First-principles data

melt-quenched amorphous InGaZnO₄ (quench rate 270 K/ps), O atom (bonded to 1 In and 2 Ga; 3.17 Å from the defect) at an O vacancy holding one H (charge -1; as H on metal; the missing O was bonded to 2 In and 2 Ga; nearest metals Ga at 1.8 Å, Ga at 2.3 Å, In at 2.5 Å, Zn at 3.4 Å and In at 3.5 Å) by r2SCAN meta-GGA (remark: such values missed their lab check; a learned potential made the glass; the structure isn't a minimum in HSE06; it may ionize in a larger cell; metals trap two of the electrons, and in HSE06 such forms are almost never as stable as charge +1; includes a lasting rearrangement of the glass) => quadrupole coupling C_Q of ¹⁷O 6.09 MHz, field-gradient asymmetry η 0.11